Calculated properties

Task: estimate the DFT (LDA) result for the (100) surface of Mn2Sb (space group P4/nmm) (3.9 Å film) (remark: not the ground state; doubtful: it includes the strain energy of another functional's geometry).
Answer: surface energy σ 1.64 J/m²

Q: What does DFT-PBE give for the (0 1 0) CaC$_2$-II surface (space group C2/c, no. 15) (film thickness 4.1 Å) (remark: doubtful: it includes the strain energy of another functional's geometry)?
A: The surface energy σ is 0.73 J/m².

Task: estimate the DFT-r2SCAN result for the (0 1 0) orthorhombic ZrMo$_2$N$_3$ surface (space group Cmc2$_1$, no. 36) (film thickness 15.0 Å).
Answer: surface energy σ 1.87 J/m²

Q: What does WC give for the (110) surface of AlN (space group F-43m) (9.3 Å film) (remark: doubtful: it includes the strain energy of another functional's geometry)?
A: The surface energy σ is 2.47 J/m².

Q: What does DFT (LDA) give for the (1 1 0) cubic BN surface (space group F$\bar{4}$3m, no. 216) (film thickness 10.3 Å) (remark: doubtful: it includes the strain energy of another functional's geometry)?
A: The surface energy σ is 3.41 J/m².

Task: estimate the DFT-PBEsol result for the (1 0 0) orthorhombic NaAu$_2$CdGe$_2$ surface (space group Imm2, no. 44) (film thickness 8.6 Å).
Answer: surface energy σ 0.88 J/m²

Q: What does DFT-PBE give for the (001) surface of MoPt2-type VPt2 (space group Immm) (16.9 Å film)?
A: The surface energy σ is 2.19 J/m².

Q: What does DFT-PBEsol give for the (100) surface of Cd2ZnTe3 (space group Imm2) (6.7 Å film)?
A: The surface energy σ is 0.30 J/m².

In experiments on CdO (Fm-3m), the mean surface energy is 0.5 J/m² (rough surface enthalpy from heat of dissolution of powder, heat of solution calorimetry).
Q: What does DFT (LDA) give for the (10-10) surface of wurtzite CdO (space group P63mc) (15.7 Å film) (remark: doubtful: it includes the strain energy of another functional's geometry)?
A: The surface energy σ is 0.92 J/m².

Task: estimate the DFT-PBEsol result for the (1 1 1) cubic IrSn$_2$ surface (space group Fm$\bar{3}$m, no. 225) (film thickness 3.7 Å).
Answer: surface energy σ 0.89 J/m²

Task: estimate the DFT-PBEsol result for the (0001) Ni3Sn-type LaAl$_3$ surface (space group P6$_3$/mmc, no. 194) (film thickness 9.2 Å).
Answer: surface energy σ 1.26 J/m²

Task: estimate the DFT-PBEsol result for the (1 0 0) orthorhombic NiGe surface (space group Pnma, no. 62) (film thickness 5.3 Å).
Answer: surface energy σ 1.89 J/m²

Q: What does PET-OMat-S+D3(BJ) (machine-learned potential) give for the (10$\bar{1}$0) wurtzite CdTe surface (space group P6$_3$mc, no. 186) (film thickness 8.1 Å)?
A: The surface energy σ is 0.32 J/m².

Task: estimate the DFT (LDA) result for the (1 1 0) chalcopyrite CuInS$_2$ surface (space group I$\bar{4}$2d, no. 122) (film thickness 3.9 Å) (remark: doubtful: it includes the strain energy of another functional's geometry).
Answer: surface energy σ 0.54 J/m²

Task: estimate the DFT-PBE result for the (1 0 0) monoclinic Pd$_2$PtCo$_3$O$_6$ surface (space group C2/m, no. 12) (film thickness 14.7 Å) (remark: doubtful: it includes the strain energy of another functional's geometry).
Answer: surface energy σ 1.59 J/m²

Q: What does DFT-PBE give for the (1 0 0) monoclinic NbP$_2$ surface (space group C2/m, no. 12) (film thickness 15.4 Å) (remark: doubtful: it includes the strain energy of another functional's geometry)?
A: The surface energy σ is 2.18 J/m².

As measured, Si3N4 (phase not stated) has a mean surface energy of 1.8 J/m² (clean powder).
Task: estimate the PET-MAD-S 1.6 (machine-learned potential) result for the (0001) surface of beta-Si3N4 (space group P63/m) (7.3 Å film).
Answer: surface energy σ 3.00 J/m²

Q: What does SevenNet-l3i5 (machine-learned potential) give for the (11-20) surface of Y2ScInN4 (space group R-3m) (8.4 Å film)?
A: The surface energy σ is 1.91 J/m².

Q: What does DFT-PBEsol give for the (11$\bar{2}$0) rhombohedral SnCdSeTe surface (space group R3m, no. 160) (film thickness 4.3 Å)?
A: The surface energy σ is 0.20 J/m².

Task: estimate the DFT-PBE result for the (0 1 0) orthorhombic ordered W$_{0.5}$Mo$_{0.5}$ surface (space group Cmmm, no. 65) (film thickness 18.0 Å).
Answer: surface energy σ 3.05 J/m²

Task: estimate the PBE+D3(BJ) result for the (0 0 1) rock-salt ZnO surface (space group Fm$\bar{3}$m, no. 225) (film thickness 10.7 Å) (remark: doubtful: it includes the strain energy of another functional's geometry).
Answer: surface energy σ 0.94 J/m²

Q: What does DFT-r2SCAN give for the (11$\bar{2}$0) rhombohedral ordered In$_{0.4}$Ga$_{0.2}$Al$_{0.4}$P surface (space group R3m, no. 160) (film thickness 6.0 Å)?
A: The surface energy σ is 0.88 J/m².

Q: What does DFT-PBE give for the (1 1 0) tetragonal NiCuAl$_2$ surface (space group P4/mmm, no. 123) (film thickness 6.2 Å)?
A: The surface energy σ is 1.27 J/m².

Q: What does DFT-r2SCAN give for the (1 0 0) monoclinic AgAl$_5$ surface (space group C2/m, no. 12) (film thickness 21.0 Å)?
A: The surface energy σ is 0.93 J/m².